| crystal | symmetry | case | theory | computed lowest direct bandgap [eV] |
|---|---|---|---|---|
| BaMg$_4$O$_5$ | No. 12 | - | PBEsol | 2.819 |
| CsRb$_2$Se$_4$Ta | No. 121 | lattice fixed to that of CsRb$_2$TaPo$_4$ | r2SCANh | 3.050 |